According to r2SCAN+rVV10, the ligand transfer F* + SiCl2(CH3)2 → Cl* + SiFCl(CH3)2, which hands Cl to a top Ti atom (originally bonded to 4 O and 2 F) on fluorinated anatase TiO2(101) at 10.3 F/nm² (1.16 nm² cell) has a r(Cl-Ti) at the TS, bond formed of 2.52 Å, a r(Si-F) at the TS, bond formed of 1.95 Å, a Si-Cl separation at the saddle point (bond broken in the reaction) of 2.36 Å, a F-Ti separation at the saddle point (bond broken in the reaction) of 1.95 Å and a lower limit of the imaginary vibrational frequency at the transition state of 130 1/cm.